Calculated properties

Crystal & Symmetry & Functional & Result & experiment \\
\hline
Ti2TaO & R-3m & DFT-r2SCAN & ρ_calc 8.82 g/cm^3; energy above the convex hull of competing phases 48 meV/atom; total DOS at the Fermi energy 0.64 per eV per atom & - \\
Ba3Ti3O6(BO3)2 & P31m & DFT-r2SCAN & ρ_calc 4.95 g/cm^3; energy above the convex hull of competing phases 12 meV/atom; cohesive energy (E_coh) 6.55 eV per atom & - \\
TiFe3 & Pm-3m & DFT-r2SCAN & ρ_calc 7.09 g/cm^3; energy above the convex hull of competing phases 163 meV/atom; cohesive energy (E_coh) 4.67 eV per atom; total DOS at the Fermi energy 0.97 per eV per atom & - \\
Zn3Ge5As8 & P-4 & DFT-r2SCAN & ρ_calc 5.13 g/cm^3; energy above the convex hull of competing phases 99 meV/atom; cohesive energy (E_coh) 3.01 eV per atom; total DOS at the Fermi energy 0.25 per eV per atom & - \\
iodine monochloride & Pnma & r²SCAN+D4 & ρ_calc 4.07 g/cm^3; energy above the convex hull of competing phases 17 meV/atom & ICl (β, P21/c): density = 3.66 g/cm³ (273 K) \\
K2BeSnS4 & I-42m & r²SCAN+rVV10 & ρ_calc 3.07 g/cm^3; energy above the convex hull of competing phases 40 meV/atom; cohesive energy (E_coh) 3.78 eV per atom & - \\
CsLuCdSe3 & Cmcm & r²SCAN+rVV10 & ρ_calc 6.02 g/cm^3; cohesive energy (E_coh) 4.02 eV per atom & - \\
CaAgTeF & P4/nmm & r²SCAN+rVV10 & ρ_calc 5.98 g/cm^3; energy above the convex hull of competing phases 30 meV/atom; cohesive energy (E_coh) 4.28 eV per atom & - \\
Sr2TiO4 & P4/mmm & DFT-r2SCAN & ρ_calc 4.98 g/cm^3; energy above the convex hull of competing phases 24 meV/atom; cohesive energy (E_coh) 6.13 eV per atom & Sr2TiO4 (I4/mmm): density = 4.7 g/cm³ \\
silver metavanadate & R-3 & DFT-r2SCAN & ρ_calc 5.79 g/cm^3; cohesive energy (E_coh) 5.04 eV per atom & AgVO3 (orthorhombic): density = 5200 kg/m³ \\
Zr2BS MAX phase & - & DFT-r2SCAN & ρ_calc 5.66 g/cm^3; energy above the convex hull of competing phases -53 meV/atom; total DOS at the Fermi energy 0.40 per eV per atom & - \\
HgPbP2 & I-42d & DFT-r2SCAN & ρ_calc 7.22 g/cm^3; energy above the convex hull of competing phases 203 meV/atom; cohesive energy (E_coh) 2.35 eV per atom; total DOS at the Fermi energy 0.02 per eV per atom & - \\
LiInPo2 & I-42d & r²SCAN+rVV10 & ρ_calc 6.31 g/cm^3; energy above the convex hull of competing phases -2 meV/atom; cohesive energy (E_coh) 2.82 eV per atom & - \\
LaAg2Si2 & I4/mmm & DFT-r2SCAN & ρ_calc 6.90 g/cm^3; energy above the convex hull of competing phases -26 meV/atom; cohesive energy (E_coh) 4.29 eV per atom; total DOS at the Fermi energy 0.25 per eV per atom & - \\
PmTaO4 & C2/c & DFT-r2SCAN & ρ_calc 8.26 g/cm^3; energy above the convex hull of competing phases -65 meV/atom & - \\
Na2LiICl4 & C2/m & r²SCAN+rVV10 & ρ_calc 2.86 g/cm^3; energy above the convex hull of competing phases 42 meV/atom; cohesive energy (E_coh) 2.95 eV per atom & - \\
Pd10Pt12Cu5 & F-43m & DFT-PBEsol & ρ_calc 16.07 g/cm^3; total DOS at the Fermi energy 1.47 per eV per atom & - \\
Hg2InSe3Br & P1 & r²SCAN+rVV10 & ρ_calc 6.73 g/cm^3; cohesive energy (E_coh) 2.43 eV per atom & - \\
Pd2CuSb & Fm-3m & DFT-r2SCAN & ρ_calc 10.51 g/cm^3; cohesive energy (E_coh) 3.94 eV per atom; total DOS at the Fermi energy 0.517 per eV per atom & - \\
Mo2TcAl2Si4 & C222 & DFT-r2SCAN & ρ_calc 6.19 g/cm^3; energy above the convex hull of competing phases 22 meV/atom; cohesive energy (E_coh) 5.32 eV per atom; total DOS at the Fermi energy 0.28 per eV per atom & - \\
Cs3Ga8Sn & I-4m2 & DFT-r2SCAN & ρ_calc 5.34 g/cm^3; energy above the convex hull of competing phases 43 meV/atom; cohesive energy (E_coh) 2.53 eV per atom; total DOS at the Fermi energy 0.39 per eV per atom & - \\
CaIrSi3 & I4mm & DFT-r2SCAN & ρ_calc 6.08 g/cm^3; energy above the convex hull of competing phases -3 meV/atom; cohesive energy (E_coh) 5.30 eV per atom; total DOS at the Fermi energy 0.36 per eV per atom & - \\
RbCuCdI6 & P2 & r²SCAN+rVV10 & ρ_calc 4.52 g/cm^3; energy above the convex hull of competing phases 94 meV/atom; cohesive energy (E_coh) 2.27 eV per atom & - \\
ScRh3B2 & P6/mmm & r²SCAN+rVV10 & ρ_calc 8.34 g/cm^3; energy above the convex hull of competing phases 25 meV/atom; cohesive energy (E_coh) 6.41 eV per atom; total DOS at the Fermi energy 0.36 per eV per atom & - \\
BaGe6 & Cmcm & r²SCAN+rVV10 & ρ_calc 5.98 g/cm^3; energy above the convex hull of competing phases 69 meV/atom; cohesive energy (E_coh) 4.01 eV per atom; total DOS at the Fermi energy 0.31 per eV per atom & - \\
HgAlS2 & P-1 & r²SCAN+rVV10 & ρ_calc 5.28 g/cm^3; energy above the convex hull of competing phases 26 meV/atom; cohesive energy (E_coh) 3.50 eV per atom & - \\
SrS7O22 & P1 & r²SCAN+rVV10 & ρ_calc 2.56 g/cm^3; energy above the convex hull of competing phases 31 meV/atom; cohesive energy (E_coh) 4.29 eV per atom & - \\
layered LiRhO2 & - & DFT-r2SCAN & ρ_calc 6.27 g/cm^3; energy above the convex hull of competing phases -15 meV/atom; cohesive energy (E_coh) 4.60 eV per atom & - \\
BiSnSbO6 & P312 & DFT-r2SCAN & ρ_calc 7.34 g/cm^3; cohesive energy (E_coh) 4.40 eV per atom & - \\
RbB2F7 & P21 & r²SCAN+rVV10 & ρ_calc 2.87 g/cm^3; energy above the convex hull of competing phases 3 meV/atom; cohesive energy (E_coh) 5.14 eV per atom & - \\
Al2CF2 & P-3m1 & r²SCAN+D4 & ρ_calc 2.66 g/cm^3 & - \\
CsSnBi & P-6m2 & r²SCAN+rVV10 & ρ_calc 6.02 g/cm^3; cohesive energy (E_coh) 2.64 eV per atom; total DOS at the Fermi energy 0.03 per eV per atom & - \\